Compound  Space group  Method  Remark  Result  expt.
RbCrF₄  Pbcm  r2SCAN+U  -  theoretical smallest direct gap 3.17 eV  -
Sc₇W₁₂MoO₄₈  P1  HSE06 hybrid DFT  -  theoretical smallest direct gap 2.94 eV  -
Ruddlesden-Popper Ba2SnO4  I4/mmm  HSE06 hybrid DFT  -  theoretical smallest direct gap 4.80 eV  -
Sr₂GeO₄  Pna2₁  HSE06 hybrid DFT  -  theoretical smallest direct gap 5.44 eV; theoretical band-gap energy (incl. SOC) 5.44 eV; ρ 4.93 g cm⁻³; formation energy ΔEcp relative to the most competing phases -44 meV per atom  -
Ag4CdGe2S7  Cc  HSE06 hybrid DFT  -  theoretical smallest direct gap 1.96 eV  -
Cs₂NaGdBr₆  Fm3̄m  HSE06 hybrid DFT  -  theoretical smallest direct gap 5.28 eV; theoretical band-gap energy (incl. SOC) 5.04 eV  -
SmAl3(BO3)4  R32  r2SCAN meta-GGA  4f levels left out  theoretical smallest direct gap 6.10 eV  -
K2PbTe2  P21/c  HSE06 hybrid DFT  -  theoretical smallest direct gap 1.76 eV  -
K₂AgTaTe₄  Fddd  HSE06 hybrid DFT  -  theoretical smallest direct gap 2.02 eV; theoretical band-gap energy (incl. SOC) 1.96 eV  -
ordered ZnSe₀.₂₅S₀.₇₅  P4̄3m  HSE06 hybrid DFT  -  theoretical smallest direct gap 3.08 eV  -
orthorhombic SmCrO₃  -  r2SCAN+U  4f levels left out  theoretical smallest direct gap 3.01 eV  -
alpha'-Sr2SiO4  Pnma  HSE06 hybrid DFT  -  theoretical smallest direct gap 6.21 eV; ρ 4.54 g cm⁻³; formation energy ΔEcp relative to the most competing phases 9 meV per atom  density = 4.506 g/cm³ (orthorhombic)